rhombohedral Ti2Se2S (space group R-3m) was studied in r²SCAN+rVV10, where its Ti 3d electron count per atom (filled states) equals 2.9, its mean energy of the filled titanium 3d states measured from the Fermi level equals -3.07 eV, its Se 4p electron count per atom (filled states) equals 4.4, its mean energy of the filled selenium 4p states measured from the Fermi level equals -3.18 eV, its S 3p electron count per atom (filled states) equals 4.6 and its mean energy of the filled sulfur 3p states measured from the Fermi level equals -6.12 eV.

Within r2SCAN meta-GGA, monoclinic PdPt2Au8 (space group C2/m) is found to have a Pd 4d electron count per atom (filled states) of 9.5, a mean energy of the filled palladium 4d states measured from the Fermi level of -2.14 eV, a Pt 5d electron count per atom (filled states) of 9.2, a mean energy of the filled platinum 5d states measured from the Fermi level of -2.50 eV, an Au 5d electron count per atom (filled states) of 9.7 and a mean energy of the filled gold 5d states measured from the Fermi level of -4.21 eV.

tetragonal Hf2TaNi (space group P4/mmm) was studied in r2SCAN meta-GGA, where its bandgap calculated with spin–orbit coupling (SOC) equals 0.00 eV.

Within r2SCAN meta-GGA, 99Ru Mössbauer spectroscopy of monoclinic AgPuRuO6 (space group C2/c) is found to have a Ru isomer shift δ (vs. Ru metal) of 0.01 mm/s, an eQV_zz(Ru) of -0.32 mm/s, an electric field gradient Vzz at Ru of -4.17 ×10²¹ V/m² and a η of the EFG at Ru of 0.09.

Within HSE06 hybrid DFT, monoclinic RbGeH2 (space group C2) is found to have a calculated min. direct gap of 2.82 eV and a bandgap calculated with spin–orbit coupling (SOC) of 2.72 eV.

tetragonal MgZrPt2Sb2 (space group I-42d) was studied in r2SCAN meta-GGA, where its valence-band separation Ev1 − Ev2 equals 0.15 eV.

Within r2SCAN meta-GGA, orthorhombic Rh2AuZn3 (space group Cmmm) is found to have a plasma energy ħω_p of 4.67 eV, a root-mean-square Fermi velocity of 8.37 ×10⁵ m/s, a ρ0λ product of 20.0 ×10⁻¹⁶ Ω m², a minimum plasma frequency of 4.33 eV, a largest intraband plasma frequency of 5.04 eV and a resistivity scaling figure of merit ρλ for the best axis of 17.1 ×10⁻¹⁶ Ω m².

Within HSE06 hybrid DFT, monoclinic LiVO2(IO3)2 (space group P2_1/c) is found to have a calculated min. direct gap of 4.23 eV, a bandgap calculated with spin–orbit coupling (SOC) of 4.16 eV and a calculated SOC-corrected minimum direct gap of 4.21 eV.